Computed values

first-order saddle point on the gas-phase protolysis pathway from Sn(CH3O)(CH3)3 + CH3OH to Sn(CH3O)2(CH3)2 + CH4, on the singlet potential energy surface; ωB97X-D3(BJ); breaking Sn–C bond length 2.50 Å; Mayer bond order of the scissile tin–carbon bond 0.56; breaking H–O bond length 1.14 Å; Mayer bond order of the scissile hydrogen–oxygen bond 0.53; r(Sn–O) for the bond being formed 2.17 Å; BO_Mayer(Sn–O) of the forming bond 0.45